* CsAcSeTe (space group R3m), -1.6% uniaxial strain along [0001]: GGA-PBEsol (remark: without LO-TO splitting) highest Γ-point phonon frequency 128 1/cm
* Pt2 Se4 Te2 Zr1 (space group P3m1): rVV10 (remark: without LO-TO splitting) highest Γ-point phonon frequency 228 1/cm
* YInGa2N4 (space group I-4): GGA-PBEsol (remark: without LO-TO splitting) highest Γ-point phonon frequency 623 1/cm
* Ca2 Ni1 Pd1 Zn1 (space group Imm2), +1.5% equibiaxial strain in (001): GGA-PBEsol (remark: without LO-TO splitting) highest Γ-point phonon frequency 214 1/cm
* ordered Mg₀.₅Cd₀.₅S (space group P3m1), uniaxial strain ε = -2% along [1-100]: GGA-PBEsol (remark: without LO-TO splitting) highest Γ-point phonon frequency 332 1/cm
* Hg3 S5 Se3 Zn5 (space group P3m1), -1.2% equibiaxial strain in (0001): r²SCAN (remark: without LO-TO splitting) highest Γ-point phonon frequency 334 1/cm
* KRbRuS2Cl4 (space group I-4m2): r2SCAN+D3(BJ) (remark: without LO-TO splitting) highest Γ-point phonon frequency 460 1/cm
* Mo1 Ni1 Ru1 W1 (space group Pmm2): HSE (remark: without LO-TO splitting) highest Γ-point phonon frequency 235 1/cm